Formula & Space group & Case & Method & Remark & Result \\
\hline
NbSi4C5 & P3m1 & neutral C vacancy (site 5 of 5), 70-atom cell & optB88-vdW & - & electronic density of states near the Fermi level (within about 0.4 eV) 0.277 states/eV per atom \\
trigonal FeCo4 & #164 & - & DFT-r2SCAN & - & calculated E_gap 0.00 eV \\
trigonal Rh3NiGa2 & #164 & (11-20) facet, 4.2 Å slab & r2SCAN+rVV10 & doubtful: it includes the strain energy of another functional's geometry & surface energy per unit area 2.19 J/m^2 \\
hexagonal MgSc2B6 & #191 & (10-10) facet, 9.3 Å slab & DFT-r2SCAN & - & electronic density of states near the Fermi level (within about 0.2 eV) 0.228 states/eV per atom \\
Mg4In3Ga2 & - & (110)-cut slab, ≈8-Å-thick layer with the outermost In substituted by Al, indices in the ordered crystal's lattice basis & MS1 & - & electronic density of states near the Fermi level (within about 0.2 eV) 0.311 states/eV per atom \\
trigonal Ru2Co3Ni & #156 & (11-20) facet, 3.9 Å slab & HSEsol & doubtful & vacuum work function 4.31 eV \\
Ba4Pd4Li3AgZn4 & R3m & - & PET-OMat-S (machine-learned potential) & - & Debye temperature from elastic wave velocities 173.1 K \\
cubic LiCu2Si & #225 & (110) facet, 4.0 Å slab & rMS-RPBEl & doubtful: it includes the strain energy of another functional's geometry & surface energy per unit area 0.82 J/m^2 \\
Ti4Rh8Ni3Pd & I4/mmm & - & BEEF-vdW & doubtful: it includes the strain energy of another functional's geometry & enthalpy of formation -0.56 eV per atom \\
tetragonal ScPt2Ag & #139 & hafnium on the scandium site (HfSc), substitution level 1/8 & DFT-r2SCAN & - & energy of substitution 0.04 eV \\
Al7P3As4 & R3m & Cd substituting for Al (site 2 of 7), 1 in 21 & DFT-PBEsol & doubtful & energy of substitution 1.67 eV \\
monoclinic InAl2Se3 & #12 & - & r2SCAN+rVV10 & doubtful: it includes the strain energy of another functional's geometry & enthalpy of formation -0.73 eV per atom \\
orthorhombic V2CO & #63 & - & DFT-HSE06 & - & calculated E_gap 0.00 eV \\
trigonal Fr2LiAlF6 & #164 & cesium on the francium site (CsFr), substitution level 1/6 & PBE0 & doubtful: the cell isn't fully relaxed & calculated widest band gap in the vicinity of the Fermi level 9.341 eV; calculated energy gap between occupied and unoccupied states 9.341 eV \\
tetragonal ordered Cd0.5Zn0.5S & #115 & neutral oxygen interstitial (O_i), calculated in a cell of 32 atoms & evGW@r2SCAN & - & calculated widest band gap in the vicinity of the Fermi level 2.442 eV; calculated energy gap between occupied and unoccupied states 2.442 eV \\
Sc3CuAl2 & - & (101) film, about 12 Å thick ({310} on the underlying cubic axes), with Mg for the outermost Al & DFT-HSE06 & - & vacuum work function 3.07 eV \\